## MoSSe, 2D sheet, 2L, parallel, top-layer Se over bottom-layer S
HSE06 hybrid DFT results
calculated bandgap: 1.49 eV

## MgSiS3, sheet, two layers, turned 180°, S over S
rev-vdW-DF2 results
DOS within ~0.2 eV of E_F: 0.326 states/eV per atom
interlayer binding energy of the bilayer: 0.304 J/m^2